Calculated properties

Q: What does DFT-PBEsol give for CsScTe2 (space group P63/mmc)?
A: The Debye temperature from elastic constants is 191.4 K.

Q: What does DFT-PBEsol give for CuInSiSe₄ (space group I-4)?
A: The Debye temperature from elastic constants is 225.3 K.

Q: What does DFT-PBEsol give for ZnScAsSe (space group R3m)?
A: The Debye temperature from elastic constants is 189.4 K.

Q: What does hybrid DFT (HSE06) give for SrIn₄AgPd₂ intermetallic (space group Immm)?
A: The Debye temperature from elastic constants is 221.3 K.

Q: What does DFT-PBEsol give for KTaN2 (space group I-42d)?
A: The Debye temperature from elastic constants is 283.9 K.

Q: What does DFT-PBEsol give for SrPt2Al (space group R-3m)?
A: The Debye temperature from elastic constants is 219.6 K.

Q: What does PET-OMat-S (machine-learned potential) give for Ga₂Al₂PSb₃ (space group Amm2)?
A: The Debye temperature from elastic constants is 280.9 K.

Task: estimate the DFT-PBEsol result for HfVSi2O7 (space group C2).
Answer: Debye temperature from elastic constants 532.1 K

Task: estimate the DFT-PBEsol result for MgPt₂In intermetallic (space group I4/mmm).
Answer: Debye temperature from elastic constants 283.6 K

Task: estimate the DFT-PBEsol result for zinc indium tin oxide (ZnIn₂SnO₆) (space group R3).
Answer: Debye temperature from elastic constants 416.9 K

Task: estimate the DFT-PBEsol result for yttrium nickel zinc silicide (Y₂NiZnSi₂) (space group Pmm2).
Answer: Debye temperature from elastic constants 395.0 K

Q: What does DFT-PBEsol give for CsGeH₃ (space group R3m)?
A: The Debye temperature from elastic constants is 166.7 K.

Task: estimate the hybrid DFT (HSE06) result for CdAu₂Al intermetallic (space group P4/mmm).
Answer: Debye temperature from elastic constants 156.4 K

Task: estimate the DFT-PBEsol result for MgAgZn intermetallic (space group P-6m2).
Answer: Debye temperature from elastic constants 301.1 K

Q: What does DFT (r2SCAN) give for AgMgVSO₃ (space group P1)?
A: The Debye temperature from elastic constants is 217.1 K.

Task: estimate the DFT-PBEsol result for sodium lead selenide (Na₂PbSe₂) (space group P-3m1).
Answer: Debye temperature from elastic constants 203.3 K

Q: What does HISS give for Sr₂BaAl intermetallic (space group P4mm)?
A: The Debye temperature from elastic constants is 177.8 K.

Q: What does SOGGA11 give for zinc mercury selenide (ZnHgSe₂) (space group P3m1)?
A: The Debye temperature from elastic constants is 182.7 K.

Q: What does DFT-PBEsol give for sodium lanthanum telluride (NaLaTe₂) (space group R-3m)?
A: The Debye temperature from elastic constants is 181.5 K.

Q: What does DFT (r2SCAN) give for Cs₂S₂O₅ (space group P1)?
A: The Debye temperature from elastic constants is 146.9 K.

Q: What does DFT (LDA) give for chalcopyrite LiGaSe₂?
A: The Debye temperature from elastic constants is 238.4 K.

Q: What does DFT-PBEsol give for Cs₃Bi₃Te₂SSe₃ (space group Cm)?
A: The Debye temperature from elastic constants is 167.2 K.

Task: estimate the DFT-PBEsol result for Hf3N4 (space group C2/m).
Answer: Debye temperature from elastic constants 489.2 K

Task: estimate the DFT-PBEsol result for lutetium aluminum tin oxide (Lu₂AlSn₃O₆) (space group C2/m).
Answer: Debye temperature from elastic constants 352.2 K